DFT results

compound, space group, system, functional, surface energy [J/m2]
ordered In0.5Ga0.5F2 (010) surface, "Pnma, no. 62", -, r2SCAN, 0.1
CoNi3Si6P2, R-3m, "(01-12) surface, no spin", r2SCAN, 1.0